Calculated properties

Task: estimate the r2SCAN+rVV10 shifted to the HSE06 gap result for Si2PoSe3 in Cm.
Answer: calculated offset of the absorption onset above the band gap 0.61 eV, direct optical absorption onset E_onset at 10 μm⁻¹ 3.22 eV, coefficient of direct absorption for 589 nm light 0.093 per μm and maximum theoretical PV efficiency for a 0.5-micrometer-thick absorber (direct absorption only) 11.6 %